An Ag atom occupying an Al lattice site in ruthenium aluminide (RuAl) (space group Pm3̄m) was studied in PBEsol (remark: not checked against measurements), where its defect formation energy relative to the lowest-energy Ag site at the Ru-rich limit where a native defect becomes spontaneous equals 0.63 eV, its defect formation energy relative to the lowest-energy Ag site at the Al-rich limit where a native defect becomes spontaneous equals 2.90 eV and its formation energy relative to the most stable Ag site, at the midpoint of the chemical potential range equals 1.77 eV.
An Ag atom occupying an Al lattice site in copper dialuminide (CuAl₂) (space group I4/mcm) was studied in RPBE (remark: not checked against measurements), where its defect formation energy relative to the lowest-energy Ag site at the Cu-rich limit where a native defect becomes spontaneous equals 0.00 eV, its defect formation energy relative to the lowest-energy Ag site at the Al-rich limit where a native defect becomes spontaneous equals 0.41 eV and its formation energy relative to the most stable Ag site, at the midpoint of the chemical potential range equals 0.00 eV.
Within PBEsol, Ag on Si's site in CoSi2 (space group Fm-3m) (remark: not checked against measurements) is found to have a defect formation energy relative to the lowest-energy Ag site at the Co-rich limit where a native defect becomes spontaneous of 0.36 eV, a defect formation energy relative to the lowest-energy Ag site at the Si-rich limit where a native defect becomes spontaneous of 1.64 eV and a formation energy relative to the most stable Ag site, at the midpoint of the chemical potential range of 1.00 eV.